Calculated properties

We ran HSE06+D3 on SiSe2 (Ibam) (-0.75% uniaxial strain along [100]) and found that its calculated lowest direct bandgap is 3.246 eV and its harmonic mean of the directional hole effective masses is 1.431 m₀. When rhombohedral Ga6AlN3As4 (R3m) (lattice fixed to that of In6AlN3As4) is calculated with DFT-PBEsol, the density of electronic states g(E) within roughly 0.4 eV on either side of the Fermi level is 0.381 states/eV per atom. When CsSbSeTe (R3m) is calculated with B3PW91, the calculated lowest direct bandgap is 2.274 eV. We ran r2SCAN-L on rhombohedral Mg3Pb5S8 (R3m) (remark: doubtful: it includes the strain energy of another functional's geometry) and found that its formation energy is -0.87 eV/atom.